DFT results

TiTa4 in R-3m (-1.2% biaxial strain in the (0001) plane) was studied in r2SCAN+SOC, where its D(E) averaged from about 0.2 eV below to about 0.2 eV above EF equals 1.486 states/eV per atom, its E_strained − E_unstrained equals 4.453 meV atom⁻¹ and its mean biaxial stress (tension positive) equals -3.375 GPa. Within MACE-MPA-0 (machine-learned potential), ordered BaCaSi0.5Ge0.5Te4 in Pm is found to have a cell volume per atom of 36 A^3/atom. Cu2ZnI2Cl2 in Cmm2 was studied in r2SCAN meta-GGA, where its cell volume per atom equals 26 A^3/atom. Within B3PW91, ordered Cd0.75Hg0.25Te in R3m (+2.25% strain along [1-100], no Poisson relaxation) is found to have a theoretical direct band gap of 1.018 eV. Experiment gives Cd0.75Hg0.25Te (alloy, F-43m) an optical gap of 1.03 eV (film, electrodeposited, annealed at 300 C, optical absorption). Ag4 Au3 in Immm was studied in r2SCAN meta-GGA, where its lattice constant a equals 2.876 Å, its unit cell dimension b equals 4.152 Å, its lattice parameter c equals 20.36 Å, its ρ equals 13.97 g/cm^3, its mean nearest-neighbor separation equals 2.876 Å and its minimum first-shell distance around Ag equals 2.876 Å. Within HSE06 hybrid DFT, S1 Ti1 in P63/mmc ((10-10) plane strained biaxially by -2.4%, remaining dimensions unchanged) (remark: without LO-TO splitting) is found to have a top zone-centre optical mode of 393 cm⁻¹. Ag2 Ga2 La1 Sr1 in P-3m1 (-1.2% [11-20] uniaxial strain) was studied in DFT (PBEsol) (remark: doubtful: it relaxed to a cell whose proportions differ from the given one's by over 8%), where its theoretical band gap equals 0.0 eV. Mg2 Pb3 S5 in R-3m was studied in DFT (PBEsol), where its average electron effective mass equals 0.30 m0. Ag1 C1 Ru1 Y2 in P4/mmm was studied in HISS, where its minimum optical phonon frequency ω_min at the Γ point (imaginary modes negative) equals 53.60 cm⁻¹. Within PBEsol+SOC, Co1 Cu1 Ni1 in I4mm is found to have a net spin moment of 0.7 μ_B/atom. Within r2SCAN meta-GGA, monoclinic BaBiO3 in C2/m is found to have a minimum optical phonon frequency ω_min at the Γ point (imaginary modes negative) of 53.14 cm⁻¹. YInP2O8 in I-4m2 was studied in DFT-LDA, where its cell volume per atom equals 11 A^3/atom. Within DFT (PBEsol), Cu2 V3 in I4/mmm is found to have a single-crystal elastic constant C33 of 303.5 GPa, a single-crystal elastic constant C44 of 68.10 GPa, a direction-averaged Drude plasma frequency of 4.072 eV, a free-carrier plasma energy in the ab plane of 4.488 eV, a free-carrier plasma energy in the c direction of 3.076 eV and a direction-averaged resistivity scaling figure of merit (ρ0λ) of 9.907 10⁻¹⁶ Ω m². Within DFT (PBEsol), ordered Mg0.4Zn0.6S0.8Te0.2 in R3m (biaxial ε∥ = +0.75%, (0001) plane) is found to have a cell volume per atom of 22 A^3/atom. K2 Li2 P2 Sr1 in R-3m was studied in DFT (PBEsol), where its single-crystal elastic constant C44 equals 1.44 GPa and its Poisson's ratio (Voigt–Reuss–Hill average) equals 0.186. Within DFT (PBEsol), Ca2 Cu1 P2 Pd1 in P-6m2 is found to have an in-plane ρ0 × λ (⊥ c) of 16.84 10⁻¹⁶ Ω m², a ρλ along the c-axis of 714.8 10⁻¹⁶ Ω m², a Poisson's ratio (Voigt–Reuss–Hill average) of 0.293, a polycrystalline longitudinal sound velocity of 5.494 km/s, a speed of sound (shear waves, polycrystal) of 2.973 km/s and a Debye temperature (elastic) of 372.0 K. Zn2SnSiO6 in R3 was studied in DFT-LDA, where its average electron effective mass equals 0.26 m0. Within r2SCAN meta-GGA, B1 K1 Na2 P2 in I4/mmm is found to have a hole effective mass mh* harmonically averaged over directions of 0.992 m0. AlGa3P4 in P3m1 (+3.6% shear strain between [0001] and [1-100]) was studied in DFT (PBEsol), where its minimum optical phonon frequency ω_min at the Γ point (imaginary modes negative) equals 61.64 cm⁻¹. Within DFT (PBEsol), Cd1 Pb3 S4 in C2/m is found to have a bulk elastic modulus of 63 GPa. Within DFT (PBEsol), ordered In0.5Ga0.5P in Pmn21 is found to have a minimum optical phonon frequency ω_min at the Γ point (imaginary modes negative) of 51.57 cm⁻¹, an orientation-averaged phonon thermal conductivity at 300 K of 37.44 W m⁻¹ K⁻¹ and a direction-averaged lattice contribution to the thermal conductivity at 300 K with every element isotopically pure of 38.35 W m⁻¹ K⁻¹. Bi1 Cd1 I6 Rb1 in P312 (at 1.5 GPa) was studied in HSE06 hybrid DFT, where its theoretical direct band gap equals 3.454 eV. Ag4 Mg3 Ti1 in P4/mmm was studied in r2SCAN meta-GGA, where its electrical resistivity at 300 K equals 19 uOhm cm. Within TASK, ordered Cd0.5Zn0.5S0.25Se0.75 in P3m1 is found to have an average electron effective mass of 0.17 m0.